Calculated properties

Compound  System  Method  Remark  Result
Ti_N in free-standing monolayer h-BN  -  rev-vdW-DF2  the same atoms are lower as another defect; depends on the cell's size; not checked against measurements  formation energy when neutral (from hcp Ti and N2 gas) 9.66 eV
wurtzite AlN alloyed with Yb at 25% of the cation sites  cell and ions relaxed to zero stress, one Al36Yb12N48 SQS cell, single ferroelectric domain  r²SCAN+rVV10  this method missed its lab check  piezoelectric coefficient d33 12.7 pm/V; piezoelectric coefficient d31 -5.2 pm/V; piezoelectric coefficient d15 -3.6 pm/V; d33,f piezo coefficient of a clamped thin film (c-axis direction) 7.73 pm/V